Calculated properties

formula & symmetry & functional & result \\
\hline
hexagonal Ni12K2As7 & P-6, hexagonal & r²SCAN & average net Bader charge per K atom 0.68 e; average net Bader charge per Ni atom 0.11 e; average net Bader charge per As atom -0.39 e \\
monoclinic AuSb2Se & C2/m, monoclinic & r²SCAN & average net Bader charge per Au atom -0.72 e; average net Bader charge per Sb atom 0.65 e; average net Bader charge per Se atom -0.58 e \\
hexagonal In3Pt2NiY3 & P-62m, hexagonal & r²SCAN & average net Bader charge per Y atom 1.72 e; average net Bader charge per Ni atom -0.87 e; average net Bader charge per Pt atom -1.89 e; average net Bader charge per In atom -0.17 e \\
orthorhombic BaH2I & Fmmm, orthorhombic & r2SCAN+rVV10 & average net Bader charge per Ba atom 1.47 e; average net Bader charge per H atom -0.36 e; average net Bader charge per I atom -0.74 e \\
trigonal Nb6SnS8 & P-3, trigonal & r²SCAN & average net Bader charge per Sn atom 0.78 e; average net Bader charge per Nb atom 1.37 e; average net Bader charge per S atom -1.12 e \\
monoclinic Ru2Ca2C3 & P21/c, monoclinic & r²SCAN & average net Bader charge per Ca atom 1.37 e; average net Bader charge per Ru atom 0.34 e; average net Bader charge per C atom -1.14 e \\
tetragonal AlPdY2 & P4/mmm, tetragonal & r²SCAN & average net Bader charge per Y atom 1.52 e; average net Bader charge per Pd atom -1.73 e; average net Bader charge per Al atom -1.30 e \\
monoclinic Ag5Zr & C2/m, monoclinic & r²SCAN & average net Bader charge per Zr atom 1.21 e; average net Bader charge per Ag atom -0.24 e \\
orthorhombic AuMnRbS2 & Cmme, orthorhombic & r2SCAN+rVV10 & average net Bader charge per Rb atom 0.83 e; average net Bader charge per Mn atom 1.15 e; average net Bader charge per Au atom 0.00 e; average net Bader charge per S atom -0.99 e \\
tetragonal PtRhW2 & P4/mmm, tetragonal & r²SCAN & average net Bader charge per W atom 0.77 e; average net Bader charge per Rh atom -0.49 e; average net Bader charge per Pt atom -1.04 e \\
rhombohedral AuIr2Sc4 & R-3m, rhombohedral & r²SCAN & average net Bader charge per Sc atom 1.57 e; average net Bader charge per Ir atom -2.42 e; average net Bader charge per Au atom -1.45 e \\
Fe3IrP8 & P2/m & r²SCAN & average net Bader charge per Fe atom 0.38 e; average net Bader charge per Ir atom -0.11 e; average net Bader charge per P atom -0.13 e \\
orthorhombic VSr2N3 & Cmcm, orthorhombic & r²SCAN & average net Bader charge per Sr atom 1.49 e; average net Bader charge per V atom 1.91 e; average net Bader charge per N atom -1.63 e \\
monoclinic Sn2Sc3Y2 & C2/m, monoclinic & r²SCAN & average net Bader charge per Y atom 1.33 e; average net Bader charge per Sc atom 0.79 e; average net Bader charge per Sn atom -2.51 e \\
monoclinic VZnBaF7 & P21/c, monoclinic & r2SCAN+U & average net Bader charge per Ba atom 1.77 e; average net Bader charge per Zn atom 1.51 e; average net Bader charge per V atom 2.11 e; average net Bader charge per F atom -0.77 e \\
trigonal MgTlTeI & P3m1, trigonal & r2SCAN+rVV10 & average net Bader charge per Tl atom 0.54 e; average net Bader charge per Mg atom 1.61 e; average net Bader charge per Te atom -1.45 e; average net Bader charge per I atom -0.71 e \\
NaBaPt2Pb4 & Amm2 & r²SCAN & average net Bader charge per Na atom 0.83 e; average net Bader charge per Ba atom 1.25 e; average net Bader charge per Pt atom -1.12 e; average net Bader charge per Pb atom 0.04 e \\
orthorhombic GaCo2YC & Cmcm, orthorhombic & r²SCAN & average net Bader charge per Y atom 1.83 e; average net Bader charge per Co atom -0.17 e; average net Bader charge per Ga atom -0.20 e; average net Bader charge per C atom -1.29 e \\
monoclinic MoNb3Ti & Cm, monoclinic & r²SCAN & average net Bader charge per Ti atom 0.98 e; average net Bader charge per Nb atom -0.03 e; average net Bader charge per Mo atom -0.88 e \\
rhombohedral Ti4C3N & R-3m, rhombohedral & r²SCAN & average net Bader charge per Ti atom 1.82 e; average net Bader charge per C atom -1.84 e; average net Bader charge per N atom -1.74 e \\
monoclinic AlGaY4 & C2/c, monoclinic & r²SCAN & average net Bader charge per Y atom 1.16 e; average net Bader charge per Ga atom -2.17 e; average net Bader charge per Al atom -2.48 e \\
monoclinic WTi3 & P21/m, monoclinic & r²SCAN & average net Bader charge per Ti atom 0.54 e; average net Bader charge per W atom -1.62 e \\
orthorhombic Fe3MnP2 & Pmc21, orthorhombic & r²SCAN & average net Bader charge per Mn atom 0.86 e; average net Bader charge per Fe atom 0.31 e; average net Bader charge per P atom -0.89 e \\
tetragonal Al3IrLa & I4mm, tetragonal & r²SCAN & average net Bader charge per La atom 1.50 e; average net Bader charge per Ir atom -3.71 e; average net Bader charge per Al atom 0.74 e \\
hexagonal NiMoAs2 & P63/mmc, hexagonal & r²SCAN & average net Bader charge per Mo atom 0.77 e; average net Bader charge per Ni atom 0.13 e; average net Bader charge per As atom -0.45 e \\
orthorhombic Sn6Zr5Hf5 & Amm2, orthorhombic & r²SCAN & average net Bader charge per Hf atom 0.96 e; average net Bader charge per Zr atom 1.10 e; average net Bader charge per Sn atom -1.72 e \\
monoclinic UFeGe & P21/m & r²SCAN & average net Bader charge per U atom 1.17 e; average net Bader charge per Fe atom -0.25 e; average net Bader charge per Ge atom -0.92 e \\
monoclinic Pb2GaNa5 & P21/m, monoclinic & r²SCAN & average net Bader charge per Na atom 0.77 e; average net Bader charge per Ga atom -0.60 e; average net Bader charge per Pb atom -1.63 e \\
orthorhombic MoY2O5 & Pnma, orthorhombic & r2SCAN+U & average net Bader charge per Y atom 2.20 e; average net Bader charge per Mo atom 2.31 e; average net Bader charge per O atom -1.34 e \\
ZrNi2B2 & Cmc21 & r²SCAN & average net Bader charge per Zr atom 1.82 e; average net Bader charge per Ni atom -0.24 e; average net Bader charge per B atom -0.66 e \\
monoclinic AlGaHf2 & P21/m, monoclinic & r²SCAN & average net Bader charge per Hf atom 1.03 e; average net Bader charge per Ga atom -1.77 e; average net Bader charge per Al atom -0.28 e \\
Pt7Ag6 & R-3m & r²SCAN & average net Bader charge per Pt atom -0.25 e; average net Bader charge per Ag atom 0.29 e \\